DFT results

Formula	Space group	Case	Functional	Result
BaBiO(BO₃)	#62	calculated at 600 K	r2SCAN	median free path (heat carriers) 11 nm; median speed (heat carriers) 1.9 km/s; median lifetime (heat carriers) 4.9 ps
CaSc₂S₄	#62	-	HSE06	electronic permittivity 6.19; refractive index 2.49; birefringence 0.090; reflectance below the gap 0.182; electronic polarisability 22.0 Å³ per formula unit